{"compound": "BaMnSb2", "space_group": "I4/mmm", "system": "at 8 GPa", "method": "r²SCAN", "magnetization M [Bohr magnetons per atom]": 0.00}
{"compound": "NiCoHfSi2", "space_group": "I-4m2, No. 119", "system": "uniaxial [001] strain of +3%", "method": "r²SCAN", "magnetization M [Bohr magnetons per atom]": 0.22}
{"compound": "AlMn2Sb", "space_group": "P2_1, No. 4", "system": "+0.8% biaxial strain parallel to (100)", "method": "GGA-PBE", "magnetization M [Bohr magnetons per atom]": 1.06}
{"compound": "NiCoFe2", "space_group": "P4/mmm, No. 123", "system": "+0.5% biaxial strain parallel to (100)", "method": "GGA-PBEsol", "magnetization M [Bohr magnetons per atom]": 1.93}